Computed values

## transfer of one hydrogen atom from H2O* to the surface, leaving OH*, on Rh(211) initially covered with 1.7 Cp rings/nm², supercell area of 1.78 nm²
RPBE//rev-vdW-DF2 results
remark: the search may have missed a lower arrangement of the layer
E_a from the adsorbed reactant: 0.80 eV
reverse reaction barrier with respect to separately adsorbed products: 1.25 eV